DFT results

* ordered SrSe0.25S0.75 in C2/m, no. 12: r2SCAN+rVV10 hole effective mass along b 0.72 m_e, effective hole mass 2° away from the [10−1] direction 0.95 m_e, m_h* (24° from c*) 1.2 m_e
* Cl2 Cs1 in I4/mmm, no. 139: r2SCAN+rVV10 formation enthalpy -1.64 eV/atom